First-principles data

formula  symmetry  case  theory  remark  result
monoclinic Mn2CoNi  No. 12  -  MACE-MPA-0 (machine-learned potential)  -  Voigt–Reuss–Hill shear modulus 72.75 GPa; Hill Young's modulus E_H 158.0 GPa; maximum zone-centre vibrational frequency of the computational cell 249.7 cm^-1; Voigt-Reuss-Hill Poisson ratio ν_VRH 0.086; isotropic aggregate V_P 4.433 km/s; aggregate shear-wave velocity V_S 2.984 km/s
Y3RuAu2  P4/mmm  neutral Ru-on-Au antisite, 24-atom cell  DFT (r2SCAN)  -  avg. 1NN radial relaxation around the defect (+ outward, − inward) -0.035 angstrom; max. displacement of host atoms 0.065 angstrom
monoclinic Cd2Zn3S3Se2  No. 8  neutral antisite cadmium on the zinc sublattice (site 1 of 3), 30-atom cell, from the pure elements  GAM  doubtful: it includes the strain energy of another functional's geometry  formation energy E_f 0.2 eV
monoclinic Pb4Ge2TeSe5  No. 12  -  hybrid DFT (HSE06)  -  theoretical bandgap 0.5 eV
orthorhombic Ba2Nb13ZnO18  No. 42  -  DFT (PBEsol)  -  N(E) within ~0.4 eV of E_F 0.315 states/eV per atom
trigonal Fe5Rh  No. 164  neutral missing iron atom (site 3 of 3), 36-atom cell  MS0  -  N(E) within ~0.4 eV of E_F 0.704 states/eV per atom; spin polarization near E_F -8.01 %; total spin magnetic moment of the cell 83.06 μB; maximum spin magnetic moment on a single atom 2.857 μB
monoclinic MoReS3Se  No. 8  2D sheet, 1 layer  HSE06+D3(BJ)  -  theoretical bandgap 0.0 eV
trigonal Sc3Ni8In  No. 156  neutral missing scandium atom (next to 12 Ni and 4 Sc), 36-atom cell  HSEsol  -  N(E) within ~0.4 eV of E_F 0.478 states/eV per atom